Simulation summary

compound  symmetry  system  experiment  method  remark  result
Rb2AsGeH  P21/m  -  -  GW (G0W0@r2SCAN)  -  calculated band gap 1.33 eV
AsBrCl2Mn3  Pm, monoclinic  cell parameters taken from Cd3AsCl2Br  -  r²SCAN  -  calculated band gap 0.81 eV
rock-salt gallium monotelluride  Fm-3m, cubic  +1% uniaxial deformation along [110]  unstrained GaTe (layered, C2/m): band gap 1.8 eV (0 K)  HSE06  -  calculated band gap 0.00 eV
FeLuNO  P4/mmm, tetragonal  -  -  r²SCAN  -  lattice constant a 3.310 Å; lattice constant c 4.315 Å; density 9.164 g/cm³; mean distance to the nearest neighbour 2.158 Å
Ta15Ti  Pm-3m, cubic  -  -  MS-B86bl  -  density of states within about 0.4 eV of the Fermi level 1.368 states/eV per atom
Cu2MnTe4Zn  P-42m, tetragonal  -  -  r²SCAN  not the ground state  formation energy -0.29 eV/atom
Te8TiZr3  R-3m, rhombohedral  under 1 GPa pressure  -  HSE06+D3(BJ)  -  calculated band gap 0.00 eV
Ni3W  Pm-3n, cubic  -  -  PET-OMat-S (machine-learned potential)  -  formation energy -0.02 eV/atom